{"formula": "Ni3Si (trinickel silicide)", "sg": "Pm-3m", "case": "point defect V_Ni", "xc": "r2SCAN + dilute-defect thermodynamics", "remark": "not checked against measurements", "effective defect formation energy in the stoichiometric compound at low temperature [eV]": 1.48}
{"formula": "reaction Ru(CH3NC(CH3)NCH2)(Me-amd)* → Ru(Me-amd)* + CH3NC(CH3)NCH2* on Ru(10-11)", "case": "Me-amd: N,N'-dimethylacetamidinate", "xc": "harmonic transition-state theory on optB88-vdW//rev-vdW-DF2", "remark": "the same calculation in rev-vdW-DF2 missed its lab check on barriers; the barrier may be too low, as DFT didn't follow the whole path", "log10 of the forward rate constant in s⁻¹ at 200 °C": 3.1, "log10 of the forward rate constant in s⁻¹ at 300 °C": 5.1, "log10 of the forward rate constant in s⁻¹ at 400 °C": 6.6, "300 °C reverse rate constant per site at unit coverages, log10(k/s⁻¹)": 2.9}
{"formula": "native oxide of Co metal (wurtzite CoO(0001) model, 5.7 bridging OH groups per nm²)", "case": "reaction [C5H7O2]* + MoCl5 → Cl* + [C5H7O2]MoCl4* at a full inhibitor layer of acetylacetone (enol) (bound by Hacac + OH* → C5H7O2* + H2O; 2.8 per nm²), less one molecule per cell,, 1.40 nm² slab cell, gas phase at 10 Pa", "xc": "transition-state theory on optB88-vdW//r2SCAN+rVV10", "remark": "not checked against measurements; its electronic state is in doubt; this method nearly closes the oxide's gap; with estimated vibrations", "log10 of the forward rate per site in s⁻¹ at 400 °C, ignoring the reverse reaction": 4.0}
{"formula": "CdSe (cadmium selenide)", "sg": "F-43m", "case": "shear displacement of 1/2[110] across the (001) slip plane, cut between adjacent atomic planes with a spacing of 1.53 Å", "xc": "LDA on r2SCAN geometries", "remark": "not checked against measurements", "γ_usf with in-plane atomic positions held fixed and relaxation along the plane normal [mJ/m²]": 1097}
{"formula": "Si(001)-2×1 surface without adsorbates", "case": "band of the symmetric Ge-H stretch of GeH3 bonded to Ge (one mode per cell) at the reacting site after the step GeH4(g) → GeH3* + H* (at neighbouring atoms of two dimers in one row (bare Si and bare Ge)), 2.4 nm² supercell", "xc": "PBEsol", "remark": "the product may have lower forms", "harmonic vibrational frequency [1/cm]": 2070}
{"formula": "NbP (niobium phosphide)", "sg": "I4_1md", "case": "free-standing (112) slab, 0.44 nm thick,, 4 atomic planes, top and bottom surfaces differ, upper one terminated by Nb", "xc": "RPBE on rescaled r2SCAN geometries", "remark": "this method missed its lab check on elements' work functions; counted from a Fermi level inside its gap", "average work function of the top and bottom surfaces [eV]": 4.40}
{"formula": "monoclinic hafnium oxide", "case": "Al_Hf–F_i center, charge -2, on the O site with 3 Hf at 2.04 to 2.14 Å, atom: O with 1 Al at 1.83 Å, 2 Hf at 2.06 to 2.07 Å and 1 F at 2.37 Å, 1.8 Å from the defect", "xc": "HSE06 ΔSCF on r2SCAN geometries", "remark": "such values missed their lab check", "ΔEB(O 1s) relative to the same site in the perfect lattice [eV]": -0.44, "ΔEB(O 1s) relative to the perfect-crystal O site average [eV]": -0.69}
{"formula": "one Ga adatom on free-standing monolayer 1H-MoS2 with one Mo replaced by Nb", "xc": "rev-vdW-DF2 on r2SCAN+rVV10 geometries", "remark": "the same calculation in r2SCAN+rVV10 missed its lab check", "depth of the deepest binding site below the free-atom energy (positive if bound) [eV]": 3.25, "saddle-point energy for passing through, measured from the free-atom limit [eV]": 3.16, "ΔE_min (ref. adatom on pristine sheet) [eV]": -1.94, "energy at the top of the pass-through path measured from the adatom state on the pristine monolayer [eV]": 4.48}
{"formula": "lone silver adatom on Ag(111)", "xc": "transition-state theory on RPBE with r2SCAN+rVV10's prefactor", "remark": "the same calculation in r2SCAN+rVV10 missed its lab check on barriers; only a scale, as the barrier is under 3 kT", "single-path hopping rate in the most favorable direction at 25 °C [s⁻¹]": 1.7e+11, "single-path hopping rate in the most favorable direction at 100 °C [s⁻¹]": 2.5e+11, "single-path hopping rate in the most favorable direction at 250 °C [s⁻¹]": 4.1e+11, "single-path hopping rate in the most favorable direction at 400 °C [s⁻¹]": 5.3e+11}
{"formula": "freestanding (100)-oriented tetragonal ZrO2 (P42/nmc) thin film with a thickness of 8 cation layers", "case": "1 adsorbed NH3 per face per 37 Å² surface unit cell, indices based on a 3.6 × 3.6 × 5.2 Å unit cell", "xc": "r2SCAN on r2SCAN+rVV10 geometries", "remark": "not checked against measurements; it may have no barrier to the lower form; only metastable", "surface formation energy (mean of both faces, relative to the crystal and free NH3 at 0 K) [J/m2]": 1.06, "relative energy ΔE taking the bulk m-phase (P21/c) and isolated NH3 at 0 K as zero [meV per cation]": 389.6}
{"formula": "loss of one H atom from adsorbed AlH2Cl to the surface, forming AlHCl* and H*, on Al-terminated Al3Ti(110)", "xc": "rev-vdW-DF2", "remark": "this method missed its lab check", "transition-state energy relative to the adsorbed reactant [eV]": 0.40, "apparent activation energy relative to the gas-phase reactant [eV]": -1.49}
{"formula": "RhAl (rhodium aluminide)", "sg": "Pm-3m", "case": "free-standing [111] NW (diameter 0.57 nm), wire stoichiometry Al5Rh5, 10 atoms in the 1D unit cell, temperature 300 K, axial current flow", "xc": "r2SCAN", "remark": "not checked against measurements; gapped, so only thermal carriers conduct and the value is very unsure", "ballistic conductance [G₀]": 0.927, "ballistic conductance per unit area [×10¹⁵ S/m²]": 0.281, "ballistic conductance per area normalized to the bulk value": 0.671, "conductivity relative to bulk at the same constant relaxation time": 0.224}